compound & symmetry & case & method & remark & result \\
\hline
rutile SnO2 & P42/mnm & Al_Sn-V_O pair, charge +1, atom: O with 1 Al at 1.77 Å and 2 Sn at 2.05 Å, 1.8 Å from the defect & DFT-r2SCAN & - & ground-state Bader charge of O -1.41 e; Δq_Bader(O) relative to the pristine bulk -0.12 e \\
clean Si-Co-Si trilayer-terminated CoSi2(111) & - & O atom (bonded to C, and to Si of the surface) of intact adsorbed CF3COOH, surface concentration Γ = 0.91 nm⁻² & r2SCAN on r2SCAN+rVV10 geometries & at best metastable, as a reacted form is lower & ground-state Bader charge of O -1.37 e; Q_Bader of O (final state, incl. core-hole charge) -0.82 e; ΔN_Bader of the adsorbate (core-hole state minus ground state, overestimates charge transfer) 0.43 \\
α-quartz SiO2 & P3221 & C on Si's site next to interstitial H, charge -1 & DFT-r2SCAN & - & avg. Bader charge (3 O sites, 1.7 Å from defect center) -1.41 e; q_Bader(O) for one atom 2.2 Å from the defect center -1.54 e; q_Bader(Si) for one atom 2.8 Å from the defect center 3.22 e; avg. Bader charge (2 Si sites, 3.0 Å from defect center) 3.23 e; q_Bader(Si) for one atom 3.1 Å from the defect center 3.19 e; avg. Bader charge (2 O sites, 3.3 Å from defect center) -1.62 e \\
bare Si(100), with buckled dimers (p(2×2)) & - & O atom (bonded to C; O-C 1.15 Å; one of 2 alike) of intact adsorbed Co(CO)3(NO), coverage 0.85 per nm² & r2SCAN on r2SCAN+rVV10 geometries & less sure, as electrons probably drifted into a level that the hole pulls down & Q_Bader of O (final state, incl. core-hole charge) -0.69 e; ΔN_Bader of the adsorbate (core-hole state minus ground state, overestimates charge transfer) 0.48 \\
GaN(0001) surface with 3/4 of the topmost Ga atoms terminated by OH and the remaining 1/4 by H2O & - & surface O atom (bonded to 2 H and Ga; donating an H bond to Cl, donating an H bond to O; level with the adsorbate-free surface's top heavy atom) beside the adsorbed product of the step O-H* + HfCl4 → O-HfCl3* + HCl, surface concentration Γ = 0.95 nm⁻² & r2SCAN on r2SCAN+rVV10 geometries & the slab has an unscreened polarization field; the surface is metastable, as it has a lower form; the product may have lower forms & ground-state Bader charge of O -1.31 e; Q_Bader of O (final state, incl. core-hole charge) -0.85 e \\
TiN(111)–orthorhombic Hf0.5Zr0.5O2–TiN(111) sandwich structure with its oxygen content raised by 5.6 atoms/nm² & - & O atom (bonded to 1 Ti at 1.92 Å and 2 Zr at 2.01 to 2.07 Å; 1.9 Å into the orthorhombic Hf0.5Zr0.5O2 from the electrode's outer plane that the polarization points away from) in a stack & DFT-r2SCAN & one small model of the interface; the oxide has a head-to-head domain wall & ground-state Bader charge of O -1.28 e; electron gain Δn at the core-hole site (bands within ~1 eV of EF) -0.01 \\
alpha-Al2O3 & R-3c & interstitial W, charge 0 & DFT-r2SCAN & - & avg. Bader charge (6 O sites, 2.2 Å from defect center) -1.64 e; avg. Bader charge (2 Al sites, 2.2 Å from defect center) 2.41 e; avg. Bader charge (6 Al sites, 2.8 Å from defect center) 2.51 e; q_Bader(O) for one atom 3.3 Å from the defect center -1.67 e; avg. Bader charge (4 O sites, 3.6 Å from defect center) -1.68 e; avg. Bader charge (2 Al sites, 4.7 Å from defect center) 2.50 e \\
(111) face of TiN with NH filling all positions of the missing next nitrogen layer & - & O atom (in ClMoO2; bonded to Mo; accepting 2 H bonds from N; one of 2 alike) of the adsorbed product of the step N-H* + MoO2Cl2 → N-MoO2Cl* + HCl, surface concentration Γ = 1.08 nm⁻² & r2SCAN on r2SCAN+rVV10 geometries & an idealized termination; the product may have lower forms & ground-state Bader charge of O -0.88 e; Q_Bader of O (final state, incl. core-hole charge) -0.63 e; ΔN_Bader of the adsorbate (core-hole state minus ground state, overestimates charge transfer) 0.84 \\